Calculated properties

At the rev-vdW-DF2 level, solid Fe(C16H28P)2 (C16H28P has SMILES CCCc1[p-]c(CCC)c(CCC)c1CCC) (molecular crystal, space group P21/c, 4 formula units per primitive cell, an ordered model of a disordered crystal) (remark: this method missed its lab check on differences between like compounds; this functional's sublimation energies depend on the pseudopotentials) shows a sublimation energy at 0 K without ZPE of 181.8 kJ/mol, a molar enthalpy of sublimation at T = 298 K, taken as the electronic sublimation energy minus 2RT of 176.8 kJ/mol, a negative of the intermolecular contribution to the lattice energy (−U_inter) of 193.1 kJ/mol and a single-molecule energy change on optimisation in vacuo from the solid-state geometry of -11.3 kJ/mol. At the r²SCAN-D4//rev-vdW-DF2 level, solid Y(thd)3(bipy) (molecular crystal, space group P-1, Z = 2 in the primitive cell, hypothetical structure based on the Dy analogue) (remark: the same calculation in rev-vdW-DF2 missed its lab check on differences between like compounds) shows a sublimation energy at 0 K without ZPE of 181.6 kJ/mol, an enthalpy of sublimation at 298 K of 177.3 kJ/mol and a ΔE_disp (D4 part of the static sublimation energy) of 137.6 kJ/mol. According to r²SCAN+rVV10//rev-vdW-DF2, solid Cr(C8H10O2)(CO)3 (C8H10O2 has SMILES COc1cccc(OC)c1) (molecular solid, orthorhombic Pnma, 8 formula units per unit cell) (remark: the same calculation in rev-vdW-DF2 missed its lab check on differences between like compounds; the volume may be wrong, to judge by measurements) has a sublimation energy at 0 K without ZPE of 134.0 kJ/mol and an enthalpy of sublimation at 298 K of 128.1 kJ/mol. At the r²SCAN+rVV10//rev-vdW-DF2 level, the sublimation Ag3(C5BrF6N2)3(s) → Ag3(C5BrF6N2)3(g) (C5BrF6N2 has SMILES FC(F)(F)c1n[n-]c(C(F)(F)F)c1Br) (molecular crystal, space group 61 (Pbca), unit cell of 8 formula units) (remark: the same calculation in rev-vdW-DF2 missed its lab check on differences between like compounds) shows a sublimation energy at 0 K without ZPE of 249.4 kJ/mol and a molar enthalpy of sublimation at T = 298 K, taken as the electronic sublimation energy minus 2RT of 244.5 kJ/mol.